We ran DFT-r2SCAN on Al on Y's site next to interstitial O in cubic Y2O3 [Ia-3] (charge -2, C1 symmetry, local vibrational mode: the highest of 5, shared by the defect's O and Al) and found that its mode kinetic energy fraction on the defect O is 0.68, its mode kinetic energy fraction on the defect Al is 0.18, its modal KE fraction (O neighbour, 1.80 Å from defect Al) is 0.03, its modal KE fraction (O neighbour, 1.79 Å from defect Al) is 0.03, its modal KE fraction (O neighbour, 1.83 Å from defect Al) is 0.03 and its angle between ⟨111⟩ and the displacement of the defect O atom is 9 deg.